When KScS2 (P63/mmc) is calculated with LMBJ, the me* is 0.98 m₀.